Calculated properties

Calculations on NiCu₂Al₃ (Cmmm) with r2SCAN yield a density of electronic states g(E) within roughly 0.2 eV on either side of the Fermi level of 0.186 states/eV per atom and a direction-averaged ρλ of 12.51 10⁻¹⁶ Ω m².